Computed values

Calculations on a Ga atom (neighbours O at 1.81, 1.84, 1.87 and 1.90 Å; nearest metal Zn at 3.18 Å; 4.14 Å from the defect) at an O vacancy holding one H (charge 0; as H on metal; the missing O was bonded to 4 In; nearest metals In at 2.2 Å, In at 2.3 Å, In at 2.6 Å, In at 2.7 Å and Ga at 3.6 Å) in low-density amorphous structure of InGaZnO4 at 5.53 grams per cubic centimetre with LAK on r2SCAN geometries (remark: a learned potential made the glass; this form is never the stable one in HSE06) yield a net s spin on the atom (in its PAW sphere) of 0.004 electrons, a net p spin on the atom (in its PAW sphere) of 0.004 electrons and a net d spin on the atom (in its PAW sphere) of 0.001 electrons.
With r2SCAN on HSE06 geometries, we obtain for C on O's site next to Mg on Zr's site in monoclinic ZrO2 [P21/c] (charge -1, spin 1/2, on the O site with 3 Zr at a mean 2.09 Å, about C1 symmetry, nucleus: O with 3 Zr at 2.04 to 2.13 Å, 2.81 Å from the atom with the most spin) (remark: this charge is never the stable one; in a test radical the isotropic part was over 25% off the all-electron value) an isotropic ¹⁷O hyperfine coupling a of -4.61 MHz and an axial ¹⁷O hyperfine coupling b (A∥ = a + 2b) of -1.49 MHz.
With r2SCAN+rVV10, we obtain for Ba/Mo co-substituted Pca2₁ ZrO2 (Ba on 3.12% of cation sites, Mo on 3.12% of cation sites) (stress-free, one quasi-random Zr30BaMoO64 cell, uniform polarization reversal through the tetragonal structure) (remark: not checked against measurements) a switching barrier of 26.0 meV per formula unit, an energy of the reversed state relative to the start, with the dopants left in place of -13.7 meV per formula unit and a spontaneous polarization (half the charge switched along c) of 51.5 μC/cm².
Calculations on F-decorated O vacancy near the interface of amorphous Al2O3 on amorphous SiO2 (2.6 Å into the amorphous Al2O3 from interface 1) with DFT-r2SCAN (remark: one site in one model; a metastable level in HSE06; the glass itself may hold the carrier; the same calculation in HSE06 missed its lab check) yield a transition level above valence band of amorphous Al2O3 (+1/0) of 4.09 eV.
Calculations on S substituting for Ir at the coincidence interface of IrAl(110) with O-terminated α-quartz SiO2(0001) (substituting on the most open Ir site, one solute atom per 1.27 nm², matched at 10:6 surface cells, rotated by 0°, SiO2 strained by 1.4% and -0.6%) with DFT-r2SCAN (remark: not checked against measurements; an idealized interface, with no sites tried inside the SiO2; the partner has distorted; the host has moments that may be an artifact; the solute relaxes over 1 Å off that site) yield a segregation energy from a substitutional site in bulk IrAl (negative if bound) of -4.76 eV.
Calculations on a free-standing 1.3 nm thick (0001) film of TaN [P-6m2] (9 atomic layers, both faces Ta-terminated, with 6.7 F atoms/nm² adsorbed in an ordered layer on the top face, 300 K, current along [11-20]) with DFT-r2SCAN (remark: not checked against measurements; a slightly lower magnetic state may exist) yield a ballistic conductance per width (Fermi level shifted by -0.2 eV) of 6.95 G₀/nm, a ballistic conductance per width (Fermi level shifted by -0.1 eV) of 5.96 G₀/nm, a ballistic conductance per width (Fermi level shifted by +0.1 eV) of 4.41 G₀/nm and a ballistic conductance per width (Fermi level shifted by +0.2 eV) of 3.66 G₀/nm.
With r2SCAN+rVV10, we obtain for antipolar orthorhombic (Pbca) HfO2 with Mg on 3.12% of cation sites, compensating vacancies on 1.56% and uncompensated vacancies on 1.56% of O sites (stress-free, one quasi-random Hf31MgO62 cell) (remark: not checked against measurements) a shortest edge of the pseudocubic cell of 4.987 Å, a middle edge of the pseudocubic cell of 5.050 Å and a longest edge of the pseudocubic cell of 5.207 Å.
Calculations on Ir on Al's site in GaAl3P4 [P-43m] (an ordered alloy) with r2SCAN with HSE06 band edges yield a zero phonon line (electron capture at charge +1) of 1.29 eV, a relaxation energy (electron capture at charge +1) of 0.19 eV, a mean phonon energy (electron capture at charge +1) of 36 meV, a lower bound on the Huang Rhys factor (electron capture at charge +1) of 5.4, a classical barrier to nonradiative capture (electron capture at charge +1) of 1.59 eV and an emission width at 300 K (electron capture at charge +1) of 0.25 eV.